DFT results

- 4H-SiC (space group P6_3mc), complex formed by Al on the Si site and O on the C site, lowest formation energy configuration for each q: HSE (remark: not checked against measurements) charge-state +1 relaxation volume, Fermi level pinned to the valence band edge 1.1 Å³, relaxation volume ΔV_rel of the +1 charge state, Fermi energy at the conduction band edge 1.4 Å³, change in formation energy per unit tensile biaxial strain in the (001) plane for charge state +1 with the Fermi level at the valence band maximum -73 meV/%, ∂E_form/∂ε for [100] uniaxial loading with free lateral relaxation, tensile strain positive, charge +1, Fermi energy at the VBM -29 meV/%
- HfO2 (space group Pca21), Y on Hf's site next to a vacancy of O, charge 0, spin 1/2, on the O site with 3 Hf at a mean 2.10 Å, about C1 symmetry: DD-PBE0 on HSE06 geometries (remark: the electron may be partly the host's own) combined contribution of all hafnium atoms to the net spin magnetisation 0.44 electrons, combined contribution of all oxygen atoms to the net spin magnetisation 0.36 electrons, combined contribution of all yttrium atoms to the net spin magnetisation 0.20 electrons
- H-covered Ge(110) with one adatom bound to each topmost Ge, etch step (*Ge)GeH3 → *GeH + GeH2(g) (GeH2 leaving; once the site has reacted with 2 H2), supercell cross-section 1.36 nm²: rev-vdW-DF2//r2SCAN+rVV10 (remark: r2SCAN+rVV10 missed its lab check on desorption; may include the relief of strain in an etched pit) net energy change of the reaction ending in isolated products 1.40 eV
- a-InGaZnO (In:Ga:Zn = 1:1:2), Ga atom (bonded to 4 O; 3.57 Å from the defect) at an O vacancy (charge 0; the missing O was bonded to 2 Ga and 1 Zn; nearest metals Ga at 1.5 Å, Ga at 1.7 Å, Zn at 2.0 Å, Zn at 3.5 Å and Ga at 3.6 Å): HSE06 on r2SCAN geometries (remark: such values missed their lab check; a learned potential made the glass) ⁷¹Ga quadrupolar coupling constant C_Q 13.6 MHz
- amorphous indium-gallium oxide (1:2 In:Ga), Ga atom (bonded to 4 O; 3.45 Å from the defect) at interstitial H (charge -1; as a hydroxyl; nearest metals Ga at 2.4 Å, Ga at 2.6 Å, In at 2.6 Å, Ga at 2.7 Å and In at 3.0 Å): r²SCAN (remark: such values missed their lab check; a learned potential made the glass; metals trap two of the electrons, and in HSE06 such forms are almost never as stable as charge +1) ⁷¹Ga quadrupolar coupling constant C_Q -21.1 MHz, η (EFG) 0.22
- SiH4* dissociation into SiH3* and H* on Si-terminated NbSi2(10-12) with 6.5 preadsorbed Br atoms per nm², cell cross-section 1.53 nm^2: RPBE//rev-vdW-DF2 (remark: the surface itself rearranges; it binds differently on the clean surface) transition-state destabilization relative to the clean surface, both energies referenced to the gas (positive = less stable) 1.39 eV
- otherwise clean AlAs(110), reaction Al(CH3)2* → AlCH3* + CH3* (decomposition of an adsorbed fragment; the group's CH3 moves to a surface Al atom that is bonded to its site, and its Al atom bonds to a surface As atom that is two bonds from its site) at two bonded surface atoms (Al-CH3 and As-Al(CH3)2), 1.36 nm² cell: transition-state theory on ωB97M-V//r2SCAN+rVV10 (remark: r2SCAN+rVV10 missed its lab check on barriers; the surface rearranged as it relaxed; this method's largest rise lies between other states) log10 k (s⁻¹) for barrier crossing from the initial state of the path, 400 °C 11.0, log10 k (s⁻¹) for barrier crossing from the initial state of the path, 550 °C 11.4, log10 k (s⁻¹) for barrier crossing from the initial state of the path, 700 °C 11.7
- H interstitial in 2:3:1 (In:Ga:Zn) amorphous In-Ga-Zn oxide, 174-atom supercell, sample 8: r2SCAN + transition-state theory (remark: a learned potential made the glass; the activation energy is too high, to judge by measurements) log10 of the defect diffusion coefficient in cm²/s at 100 °C, with the Fermi level at the CBM and trapping at charge -1 -17.7